Calculated properties

## GaAlSb2 in P3m1, +0.5% uniaxial strain along [1-100]
DFT-LDA results
lowest zone-center optical phonon frequency (negative if imaginary): 40.96 1/cm

## In3AlO6 in R3
DFT-LDA results
lowest zone-center optical phonon frequency (negative if imaginary): 138.5 1/cm

## CsSr₄ in No. 166
PET-OMAD-S (machine-learned potential) results
lowest zone-center optical phonon frequency (negative if imaginary): 17.30 1/cm

## SiGe in P3m1, at 1 GPa
GFN1-xTB (tight binding) results
lowest zone-center optical phonon frequency (negative if imaginary): 46.45 1/cm